When an O atom (bonded to 2 Ga and 2 Zn; 3.31 Å from the defect) at interstitial H (charge -1; as a hydroxyl; nearest metals Ga at 2.4 Å, Ga at 2.5 Å, Ga at 2.7 Å, In at 2.8 Å and Ga at 2.9 Å) in amorphous InGaZnO4 is calculated with r2SCAN meta-GGA (remark: such values missed their lab check; a learned potential made the glass; it may ionize in a larger cell; metals trap two of the electrons, and in HSE06 such forms are almost never as stable as charge +1; the sign means little, as η is near 1), the quadrupole coupling C_Q of ¹⁷O is -1.54 MHz and the field-gradient asymmetry η is 0.98.
We ran r2SCAN meta-GGA on decohesion at a (111) layer of germanium atoms substituting for silicon in Si (#227) (1.95 Ge per nm² or 1 per 4 primitive cells of the plane, neutral cell, cut between atomic planes 2.36 Å apart) (remark: on a k-mesh that may miss the band edges) and found that its computed band gap (at a rigid opening of 0.25 Å) is 0.78 eV, its computed band gap (at a rigid opening of 0.45 Å) is 0.74 eV, its computed band gap (at a rigid opening of 0.6 Å) is 0.66 eV, its computed band gap (at a rigid opening of 0.65 Å) is 0.63 eV, its computed band gap (at a rigid opening of 0.9 Å) is 0.45 eV and its computed band gap (at a rigid opening of 1.4 Å) is 0.15 eV.
When a manganese substitutional on silicon in zinc-blende Si0.5Ge0.5 (#216) (an ordered alloy, net spin 2 μB at charge +1 and 3 μB at charge 0) is calculated with r2SCAN meta-GGA (remark: may be a broken-symmetry spin state; one charge would lose its carrier to a band; this method missed its lab check), the transition level above valence band (+1/0) is -0.04 eV and the transition level below conduction band (+1/0) is 0.82 eV.
When Sb adatom on a free-standing h-BN monolayer with a 21.8° 5-7 grain boundary with N-N bonds (where it lands from below) is calculated with r2SCAN+rVV10 (remark: this method missed its lab check), the height above the sheet's mid-plane is -2.17 Å.
When an F atom (in a molecule with no bond to the surface; bonded to C; one of 3 alike) of intact adsorbed CF3COOH on non-crystalline SiO2 carrying 4.1 Si-CH3 terminations per nm² of surface (coverage 0.69 per nm²) is calculated with HSE06 ΔSCF on r2SCAN+rVV10 geometries (remark: its lab check passed, but had no case like this; one small patch, and a learned potential made the glass), the core-level F 1s binding energy (from the vacuum level of the adsorbate-free surface, calibrated to one measured line) is 693.43 eV.
When gaseous MoF4(OH)⁻ (triplet, anion of: tetrafluoro(hydroxo)molybdenum) is calculated with B2GP-PLYP-D3(BJ)//ωB97X-D3(BJ) (remark: the singlet is spin-contaminated, so the true gap is probably about twice this), the electronic energy of the singlet relative to the triplet is 0.42 eV.
We ran HSE06 on r2SCAN geometries on Y on Ga's site at the extrinsic stacking fault on (0001) in GaN (P63mc) (charge 0) (remark: not checked against measurements) and found that its segregation energy (on the site nearest the fault plane, negative if bound) is 0.161 eV and its segregation energy (on the lowest site near the fault, negative if bound) is 0.011 eV.
We ran ωB97M-V/SMD//B3LYP-D4 on the second transition state in the aqueous oxidation of the Si-Si bond of Si(SiH3)(CH3)(OH)-SiH3 (a cluster model of silicon with carbon) by HO2⁻ (3 further explicit waters, etchant at 1 mol/L, multistep oxidation; at this point: Si-O forms, Si-Si breaks, O-O breaks and H transfer) and found that its Si-Si Wiberg bond order (bond to the leaving group) is 0.67, its intrinsic atomic orbital charge on the central Si is 1.13 e and its intrinsic atomic orbital charge on the leaving Si is 0.22 e.